- SnSi2Ge3 (C2221): PET-OMat-S (machine-learned potential) mean atomic volume 24.3 Å³ per atom